DFT results

Q: What does r2SCAN meta-GGA give for NiAl (CsCl prototype), Σ5 (310)[001] symmetric tilt GB, Al on Ni site (Ni site at 1.2 Å from the GB plane, 1 antisite/0.78 nm²) (remark: not checked against measurements)?
A: The impurity segregation energy with respect to a substitutional lattice site in bulk NiAl (negative if bound) is -0.93 eV.